Crystal & Symmetry & System & Method & Remark & Result \\
\hline
dissociation of adsorbed Si₃H₈ into adsorbed SiH₃SiH₂ and SiH₃ on Si-terminated NbSi₂(101̄2) with 16.9 preadsorbed Nb atoms per nm² & - & 1.53 nm² cell & RPBE//rev-vdW-DF2 & the surface itself rearranges; the layer rearranges into a lower form than its reference; an adsorbed state may be short-lived; the layer is metastable; only an estimate, as no saddle converged; a reactant or product has no intact minimum & E_a,rev (from separately adsorbed products) 2.44 eV \\
zincite (OZn) & - & substitutional Sn on the Zn site adjacent to an O vacancy (Sn_{Zn}–V_{O}), in its lowest form at each charge & HSE & not checked against measurements & minimum eigenvalue of the elastic dipole tensor P(q = +2), electron chemical potential at the VBM (positive for a defect that expands the host) 7.9 eV; P_2 (principal elastic dipole components ordered P_1 ≤ P_2 ≤ P_3, positive = expansive), q = +2, E_F = E_VBM 10.1 eV; highest elastic dipole principal value for the defect with charge +2, Fermi level at the top of the valence band (expansion positive) 10.5 eV \\
a-Na₂Si₂O₅ & - & reaction Na-O + H2 → Na-H + H-O of one molecule with one Na-O bond, at one 2.24 Å bond picked as typical, with the attacked Na bonded to 5 O, and the leaving O to 1 Si and 3 Na at angles of 86°, 116° and 120° to the bond & r2SCAN on r2SCAN+rVV10 geometries & not checked against measurements; a learned potential made the glass; other bonds change too; the search is unsure in glasses with a metal; includes a lasting rearrangement of the glass & energy of the unreacted molecule adjacent to the bond vs. the isolated molecule and guest-free glass 0.91 eV \\
clean Pt(111) & - & O atom (in OH; bonded to H, and to 2 Pt of the surface) of the adsorbed product of the step H2O → OH* + H* (H2O dissociates at a bond to H), coverage 0.94 per nm² & RPBE ΔSCF on r2SCAN+rVV10 geometries & not checked against measurements; the program warned about the relaxation's electronic state; the product may have lower forms & shift in O 1s core ionisation energy (binding energy plus adsorbate-free surface work function) relative to oxygen attached to 2 H in H₂O gas -3.91 eV \\
ZrN & Fm-3m & Bi migration by the vacancy mechanism, on N's site, paired with a vacancy of N & optB86b-vdW on r2SCAN geometries & not checked against measurements; activation energies built on it missed their lab check & migration barrier in all three dimensions 3.09 eV; maximum saddle-point energy of the dopant-moving jumps, with the lowest dopant–vacancy pair as zero 2.56 eV \\
H interstitial in an amorphous In-Mg mixed oxide (In:Mg = 5:1 by moles of metal) & - & mean over sites & HSE06 (relaxed in HSE06) + transition-state theory with r2SCAN prefactors & a learned potential made the glass; not checked against measurements; leaves out hops that are too fast for the theory, which lowers the mean & log10 of the proton hop rate (s⁻¹) to another O, lowest-barrier hop, charge state +1, 400 °C 8.9 \\
O₄SiZr & I4₁/amd, No. 141 & substitutional Pd on the Si site (Pd_{Si}) & HSE & less sure for a partly filled d or f shell; the host's gap may be too narrow & (-2/-3) defect level above the top of the valence band 4.83 eV; (-2/-3) defect level below the bottom of the conduction band 1.62 eV; (-3/-4) defect level above the top of the valence band 5.71 eV; (-3/-4) defect level below the bottom of the conduction band 0.74 eV \\
H interstitial near the SiO₂–Ge(001) interface & - & 7.2 Å into the Ge from interface 2, bonded to 2 Ge at charge +1, bonded to 1 Ge at charge -1 & TASK & one site in one model; the same calculation in HSE06 missed its lab check & +1/-1 trap level above the germanium valence band edge 0.35 eV \\
BN & F4̄3m, No. 216 & Arᵢ migration, path: the lowest for long-range travel, charge 0 & GGA-PBEsol & a rival form or path lies close; not checked against measurements & activation volume for migration (positive when the barrier increases with pressure) 0.9 Å^3; rate of change of the diffusion barrier with equibiaxial tensile strain in the (001) plane, lowest value over orientations -147 meV/%; highest slope of migration energy vs. tensile biaxial strain in the (001) plane among hop orientations 24 meV/%; lower limit over orientations of the slope of hopping barrier versus tensile strain, uniaxial loading along [110] -188 meV/%; max. dE_m/dε over orientations (uniaxial stress ∥ [110], tensile ε > 0) 211 meV/% \\
Si vacancy near the Al₂O₃/Si(001) interface & - & 0.2 Å into the Si from interface 1, the upper (001) face of Si against Al2O3, at a site bonded to 2 O + 2 Si & r²SCAN & one site in one model; one charge is only metastable; includes a wider rearrangement of the stack; its rebonding leaves an atom further out short of a bond; not converged with the cell's size; the same calculation in HSE06 missed its lab check & 0/-1 trap level above the silicon valence band edge 1.45 eV \\
SiH₃Cl(ads) → SiH₃(ads) + Cl(ads) on iPr-amd-precovered (1.3 nm⁻²) Ni/Si-terminated NiSi(111) & - & 1.54 nm² cell, iPr-amd: N,N'-diisopropylacetamidinate & harmonic transition-state theory on r2SCAN+rVV10//rev-vdW-DF2 & the same calculation in rev-vdW-DF2 missed its lab check on clean surfaces' barriers; an adsorbed state may be short-lived; only an estimate, as no saddle converged & log10 k_f(200 °C) in s⁻¹ 11.8; log10 k_f(300 °C) in s⁻¹ 11.7; log10 k_f(400 °C) in s⁻¹ 11.7 \\
WH₂(O)F₂···AlH₂F product complex formed by gas-phase ligand exchange between WH(O)F₃ and AlH₃ & - & singlet & ωB97X-V & - & bond length d_W–Al of the additional bond between the two reacting species 2.96 Å; Mayer bond index of the additional W–Al bond joining the two reactants 0.19; bond length d_W–H of the additional bond between the two reacting species 1.78 Å; Mayer bond index of the additional W–H bond joining the two reactants 0.68; bond length d_F–Al of the additional bond between the two reacting species 1.73 Å; Mayer bond index of the additional F–Al bond joining the two reactants 0.79 \\
AlIr & Pm3̄m, No. 221 & Si diffusion via vacancies, on Al's site, paired with a vacancy of Al & r²SCAN & this method missed its lab check; the ideal crystal is unstable in this method; an upper bound & activation energy of diffusion at a fixed vacancy concentration 2.20 eV \\
amorphous oxide with a metal composition of In:Ga:Zn = 3:1:1 & - & In atom (bonded to 6 O; 3.18 Å from the defect) at interstitial H (charge -1; as H on metal; nearest metals Zn at 1.9 Å, In at 1.9 Å, In at 2.1 Å, In at 3.1 Å and In at 3.2 Å) & LAK on r2SCAN geometries & such values missed their lab check, which had only other elements; a learned potential made the glass; usually not the lowest form at this charge; includes a lasting rearrangement of the glass & ¹¹⁵In quadrupole coupling C_Q (eQV_zz/h) -248 MHz \\
AlAs₈Ga₇ & F4̄3m, No. 216 & substitutional H on the As site (H_{As}), an ordered alloy, on the 16e site with 4 Ga neighbours at a mean 2.46 Å & HSE & - & closest hydrogen–gallium distance, charge state +2 1.62 Å; H off-site displacement, q = +2 0.73 Å; closest hydrogen–gallium distance, charge state 0 1.55 Å; H off-site displacement, q = 0 0.98 Å; closest hydrogen–gallium distance, charge state -2 1.56 Å; H off-site displacement, q = -2 1.06 Å \\
MgCl2(10-14) & - & ligand transfer Cl* + Hdmae → dmae* + HCl (dmae = 2-dimethylaminoethoxide), which hands dmae to a top Mg atom (originally bonded to 5 Cl), 1.56 nm² cell & transition-state theory on ωB97M-V//r2SCAN+rVV10 & r2SCAN+rVV10 missed its lab check on barriers; a lower path may exist & log10(k/s⁻¹) from the adsorbed state at 150 °C -3.8; log10(k/s⁻¹) from the adsorbed state at 250 °C -0.6; log10(k/s⁻¹) from the adsorbed state at 350 °C 1.5 \\
hydroxylated monoclinic ZrO2(001), with 7.5 bridging OH per nm² & - & C atom (in C6H16HfN2; bonded to 2 H, N and C; one of 2 alike) of the adsorbed product of the step O-H* + O-Hf(NEtMe)3* → (O)2Hf(NEtMe)2* + HNEtMe (earlier: Hf(NEtMe)4 binds at O-H and loses NEtMe as HNEtMe), coverage 0.93 per nm² & HSE06 ΔSCF on r2SCAN+rVV10 geometries & its lab check passed, but had no case like this; the product may have lower forms & C 1s core-level binding energy (CLBE, from the surface's pre-adsorption vacuum level, aligned to one measured peak) 290.41 eV \\
a Si dangling bond (backed by two Si and one Ge) near the interface of SiO2 on Si0.5Ge0.5(001) strained to Si & - & 0.8 Å into the Si0.5Ge0.5 from interface 2, total charge +1, reaction: Si-H + H on an anion → bare Si + H2 & r²SCAN & one path at one site in one model; the reactants have a lower arrangement; the same calculation in HSE06 missed its lab check & initial state energy (E_IS) with respect to the isolated neutral DB, gaseous H₂ and a hole at the Si₀.₅Ge₀.₅ valence band edge 0.90 eV \\
amorphous oxide with a metal composition of In:Ga:Zn = 5:1:6 & - & nearest metal to an H on metal at an O vacancy holding one H (charge +1) & r2SCAN ΔSCF & not checked against measurements; a learned potential made the glass & 1σ scatter in ΔE_B(Ga 2p) over 6 sites where the atom is Ga 0.22 eV \\
SiH₂Cl₂* → SiH₂Cl* + Cl* step on CoSi₂(111) with Si termination and 3.4 EtCp per nm² preadsorbed & - & 1.49 nm² cell & harmonic transition-state theory on rev-vdW-DF2 & this method missed its lab check on clean surfaces' barriers; the layer rearranges into a lower form than its reference; the layer has a lower arrangement that the search missed; only an estimate, as no saddle converged & log10 of the reverse rate constant in s⁻¹ at 300 °C, per site at unit coverages -0.2 \\
a-InZnO (In:Zn = 1:1) & - & In atom (bonded to 6 O; to 5 O without the defect; 2.84 Å from the defect) at interstitial H (charge +1; as a hydroxyl; nearest metals In at 2.6 Å, In at 2.7 Å, In at 2.8 Å, Zn at 3.0 Å and In at 3.1 Å) & r²SCAN & not checked against measurements; a learned potential made the glass; without the cell's charged background, about 0.2 eV higher per unit of positive charge; with the core hole its sign may differ & In 1s binding energy shift without final-state effects, relative to the In average in the defect-free film -0.08 eV; initial-state In 1s core-level binding energy shift relative to the same atom in the defect-free structure -0.23 eV \\
a-CaMgSi₂O₆ & - & reaction Mg-O + NH3 → Mg-NH2 + H-O of one molecule with one Mg-O bond, at one 2.19 Å bond picked as typical, with the attacked Mg bonded to 6 O, and the leaving O to 1 Si, 2 Mg and 1 Ca at angles of 93°, 113° and 138° to the bond & r2SCAN+rVV10 & barely checked against measurements; a learned potential made the glass; other bonds change too; probably about 0.2 eV too low, to judge by coupled cluster on molecules; the search is unsure in glasses with a metal & E_TS (vs. free gas + empty glass) 1.58 eV \\
inward diffusion of O at the Mo/Si-terminated tetragonal MoSi₂(110) surface & - & the most weakly bound atom of an adsorbed layer of 5.6 O atoms/nm² (3 per cell), with the others left on the surface, from its most stable site up to 2.15 Å deep to that 2.15 to 4.3 Å deep & rev-vdW-DF2 + harmonic transition-state theory & not checked against measurements; metastable, as a structure with another adatom moved lies lower & log10 k (k in s⁻¹) at 200 °C -16.9; log10 k (k in s⁻¹) at 300 °C -11.7; log10 k (k in s⁻¹) at 400 °C -8.0 \\
InN (0001̄) face covered with adsorbed hydrogen & - & reaction In(CH3)3(g) + H* → In(CH3)2* + CH4(g) (exchange with a surface group; the molecule's C atom bonds to the surface group's H atom, and the rest of the molecule stays on the surface) at a surface N atom, H on three top atoms in four, 1.30 nm² cell & transition-state theory on RPBE//r2SCAN+rVV10 & not checked against measurements & log10 of the gas-surface reaction rate in s⁻¹ per free site at a reactant gas pressure of 1 Torr and 400 °C -5.2; log10 of the gas-surface reaction rate in s⁻¹ per free site at a reactant gas pressure of 1 Torr and 550 °C -4.1; log10 of the gas-surface reaction rate in s⁻¹ per free site at a reactant gas pressure of 1 Torr and 700 °C -3.3; log10(k/s⁻¹) from the adsorbed state at 400 °C 5.2; log10(k/s⁻¹) from the adsorbed state at 550 °C 6.8; log10(k/s⁻¹) from the adsorbed state at 700 °C 7.9 \\